First-principles data

[r2SCAN+rVV10] monoclinic C3H11AlOSi in C2/c, No. 15: m_e* (10° from [001]) = 0.61 mₑ, electron effective mass at 10° from the normal to the bc plane = 0.99 mₑ, electron effective mass along [010] = 2.4 mₑ
[r2SCAN] alpha-FeP4: electron effective mass along [010] = 0.56 mₑ, electron effective mass at 33° from the normal to the ab plane = 0.75 mₑ, electron effective mass at 33° from the a axis = 1.7 mₑ
[r2SCAN] LiSmO2 in P21/c: electron effective mass at 2° from the a axis = 0.80 mₑ, electron effective mass at 2° from the normal to the ab plane = 1.5 mₑ, electron effective mass along [010] = 6.7 mₑ
[r2SCAN+rVV10] monoclinic Cs2VTe2S in C2/m, No. 12: electron effective mass at 19° from the normal to the ab plane = 1.2 mₑ, electron effective mass at 19° from the a axis = 2.7 mₑ, electron effective mass along [010] = 5.0 mₑ
[r2SCAN] Ra2CaC6O6N6 in R-3: electron effective mass in the ab plane = 3.8 mₑ, electron effective mass along c = 4.4 mₑ
[r2SCAN+rVV10] rhombohedral CsBiZn2Br8 in R-3, No. 148: electron effective mass in the ab plane = 0.55 mₑ, electron effective mass along c = 5.3 mₑ
[r2SCAN] KLi3GeO4 in P-1: electron effective mass at 3° from the normal to the bc plane = 0.52 mₑ, effective mass m_n* for electrons 13° away from [01−1] = 0.53 mₑ, effective mass m_n* for electrons 4° away from [011] = 0.56 mₑ
[r2SCAN+rVV10] monoclinic Sb(HF2)F4 in C2/m, No. 12: m_e* (⊥ ab) = 0.77 mₑ, electron effective mass along [010] = 0.95 mₑ, m_e* along a = 0.96 mₑ